Calculated properties

Crystal & Symmetry & Case & Theory & Remark & Result \\
\hline
CuNi3O7 & Cm & - & hybrid DFT (HSE06) & - & net magnetization 0.00 μB per atom \\
monoclinic Cd4(SH)S3Cl & P21/m, monoclinic & - & r2SCAN+rVV10 & - & E_form -0.77 eV atom⁻¹ \\
rhombohedral Ti5Ge4N3(0001) surface & R-3m, rhombohedral & - & DFT (r2SCAN) & on the first side of (0001), next to Ge & r2SCAN H2O(g) dissociative chemisorption barrier 0.32 eV; activation barrier E_a for H2O(ads) dissociation calculated with the r2SCAN functional 0.43 eV; TS energy for H2O bond scission calculated with the r2SCAN meta-GGA 0.32 eV; E_ads(dissociated H2O, adjacent fragments, r2SCAN) -0.63 eV \\
monoclinic Zr3GeO7 & C2/c, monoclinic & start: r²SCAN & G₀W₀@r2SCAN & - & smallest direct energy gap from single-shot GW with r²SCAN orbitals and eigenvalues 4.17 eV; difference between the direct and fundamental band gaps (G0W0 from r2SCAN) 0.00 eV \\
tetragonal KLi2VTe4 & I-42m, tetragonal & - & r2SCAN+rVV10 & - & volume 31.9 Å³ per atom \\
BaMg2Si2 & I4/mmm & - & DFT (r2SCAN) & - & calculated VBM–CBM gap 0.00 eV \\
tetragonal Ba4Sb2O & P4/nmm, tetragonal & - & DFT (r2SCAN) & - & volumetric mass density 4.97 g/cm3; energy of cohesion 4.01 eV atom⁻¹ \\
monoclinic PbPtBr6 & C2/c, monoclinic & - & DD-r2SCANH with spin-orbit coupling & - & minimum direct energy gap less the fundamental gap with the dielectric-dependent hybrid DD-r²SCANH 0.03 eV \\
trigonal Li2MgO2 & P-3m1, trigonal & - & DFT (r2SCAN) & - & E_form -2.36 eV atom⁻¹ \\
Mo3Ge2Si4 & Fmmm & compare: mixture & LDA against the same mixture relaxed again & - & formation energy with respect to competing phases (LDA) 17 meV per atom \\
Zr3N & P6322 & - & DFT (LDA) & - & net magnetization 0.00 μB per atom \\
monoclinic ordered Hg0.5Cd0.5O(11-1) surface & C2/m, monoclinic & - & r2SCAN+rVV10 & - & ionization potential (semilocal DFT) 5.40 eV; electron affinity (semilocal DFT) 4.29 eV \\